Calculations on 4-layer InSe with AbbA BccB CbbC AccA stacking (stacking sequence read from the bottom up, capital letters denote anions) with optB86b-vdW (remark: not checked against measurements; sensitive to the choice of valence shells) yield an interlayer binding energy (per interface) of 18.73 meV/Å². With optB86b-vdW, we obtain for 1L AlTe (GaSe type) on polar 1L In2S3 (α-In2Se3 type) (1×1 over 1×1 cells, polar monolayer strained to match, polarization oriented toward GaSe-type AlTe on the side with the fourfold-coordinated metal) (remark: not checked against measurements; sensitive to the choice of valence shells) an interlayer binding energy of 19.48 meV/Å² and an interlayer spacing between the facing atomic planes of 3.060 Å.